DFT results

formula & symmetry & case & theory & remark & κ$_{L}$ reduction at 300 K [%] & increase in inverse thermal conductivity at 300 K [m K/kW] \\
\hline
zinc-blende ZnSe & - & N-for-Se substitution, [defect] = 1×10²⁰ cm⁻³, q = -1, ignoring scattering from mobile carriers & r2SCAN + T-matrix and Boltzmann transport & this method missed its lab check on dopants that give free carriers; the defect's scattering is probably a little low & 20 & 13 \\
Ga1 In1 O4 Zn1 & R3m & Gd-for-Zn substitution, orientationally averaged, ordered configuration, 1×10²⁰ cm⁻³ defects in the +1 charge state, without scattering by free carriers & HSE06 (partly with r2SCAN force constants) + T-matrix and Boltzmann transport & the same calculation in r2SCAN missed its lab check on dopants that give free carriers; the defect's scattering is probably a little low; the real, disordered material conducts heat much less well; probably a little high, from the phonon mesh & 31 & 18 \\